| compound | symmetry | system | method | remark | result |
|---|---|---|---|---|---|
| rock-salt CaO | - | - | the study of doping limits (r²SCAN, against HSE06's band edges) | - | p-type doping limit relative to the valence band maximum -0.06 eV; n-type doping limit below the conduction band minimum -0.31 eV; doping limit (lesser of n-type and p-type) -0.31 eV |
| Fe3Co | P4/mmm, #123 | - | r2SCAN meta-GGA | - | bulk elastic modulus 199 GPa |
| Er5GaS4 | I4/m, #87 | - | r²SCAN+rVV10 | - | Wulff shape elongation 1.03; flatness of the Wulff construction 1; weighted surface energy of the Wulff shape 0.99 J/m^2; energy of formation for a particle 5 nanometres in size -1.827 eV atom⁻¹; ECS sphericity 0.84 |
| CuPt-ordered Ga0.5Al0.5As | - | - | HSE06+D3 | - | mean atomic volume 22.1 A^3/atom |
| LiPd6As | I4/mmm, #139 | - | r2SCAN meta-GGA | - | bulk elastic modulus 159 GPa |
| orthorhombic GeS | Pnma, #62 | Ga_Ge center | the study of a defect in HSE06 (with r²SCAN+rVV10's lattice and size correction) | - | depth of the defect donor level from the conduction band edge (HSE06 hybrid functional) 1.21 eV; acceptor transition level of the defect above the valence band maximum (HSE06) 0.63 eV; HSE06 energy separation between the deepest defect level and the nearest band edge 0.63 eV |
| Al3BC3 | P6_3/mmc, #194 | - | HSE06 hybrid DFT | - | computed band gap 2.63 eV |
| BaPr2CuO5 | P4/mbm, #127 | (201) face | r²SCAN+rVV10 | - | surface energy σ 1.41 J/m^2 |
| BiInO3 | Pna21 | - | a search for surface states (r²SCAN) | may differ on a face or cut of like energy; a learned potential puts a cut that couldn't be used 0.13 J/m² lower | computed energy depth to which empty surface states extend into the bandgap 0.44 eV; computed energy by which filled surface states extend into the bandgap 0.02 eV; computed total extent of surface states into the band gap 0.46 eV |
| SrPtIn4 | Cmcm, #63 | - | r²SCAN+rVV10 | - | Wulff shape elongation 1.03; flatness of the Wulff construction 1; Wulff area fraction of the main facet family 31 %; weighted surface energy of the Wulff shape 0.973 J/m^2; energy of formation for a particle 5 nanometres in size -0.432 eV atom⁻¹; ECS sphericity 0.96 |
| TiS3 | P2_1/m, #11 | - | HSE06+D3 | - | magnetization M 0.00 Bohr magnetons per atom |
| Mg7Ag2 | P-3m1, #164 | - | r2SCAN meta-GGA | - | mean atomic volume 20.2 A^3/atom |
| KMnF4 | P2_1/c, #14 | - | r2SCAN meta-GGA | the magnetic order is undecided | magnetization M 0.67 Bohr magnetons per atom |
| In4SbTe3 | I4/mmm, #139 | - | r²SCAN+rVV10 | - | Wulff shape elongation 1.02; flatness of the Wulff construction 1; weighted surface energy of the Wulff shape 0.44 J/m^2; energy of formation for a particle 5 nanometres in size -0.230 eV atom⁻¹; ECS sphericity 0.88; proportion of the equilibrium crystal habit covered by {001} faces 24.8 % |
| Dy2FeC4 | Ibam, #72 | - | r2SCAN meta-GGA | 4f levels left out | computed band gap 0.00 eV |
| FeGa8Si7O28 | P1, #1 | (10-1) face | r2SCAN meta-GGA | may be polar | surface energy σ 0.99 J/m^2 |
| scheelite-type BaMoO4 | I41/a | neutral O vacancy | r2SCAN meta-GGA | - | change in total cell magnetization due to one vacancy 0.00 μB |
| K2WSe4 | Pnma, #62 | - | DD-r²SCANH with spin-orbit coupling | - | smallest vertical gap relative to the band gap Eg, both from DD-r2SCANH 0.00 eV |
| Mg4CdSe5 | Cmc21 | - | r2SCAN meta-GGA | - | bulk elastic modulus 50 GPa |
| ordered In0.75Ga0.25Sb | I-42m, #121 | As_i center | a hydrogen-like model (on r²SCAN+rVV10's band mass) | a hydrogen-like estimate | donor energy level below the bottom of the conduction band 0.00 eV; deepest defect level measured from the nearest band edge 0.00 eV |
| Cu2ZnSnTeSe3 | P1, #1 | (100) face | r²SCAN+rVV10 | - | surface energy σ 0.52 J/m^2 |
| V6CoNi | Pm-3, #200 | - | r2SCAN meta-GGA | - | shear modulus 110 GPa; E 283 GPa |
| NaGeSbO5 | C2/c, #15 | - | derived from HSE06, and from the study of self-trapping (r²SCAN+rVV10, with the carrier's self-interaction removed), with any spin-orbit correction | - | computed bandgap with any SOC correction, minus the depth of the hole polaron level 2.13 eV |
| Cs2Ag2SnTe4 | C222, #21 | - | r²SCAN+rVV10 | - | density ρ 5.48 g/cc; E_hull (compound itself excluded from the hull) 46 meV/atom; cohesive energy per atom 2.97 eV atom⁻¹ |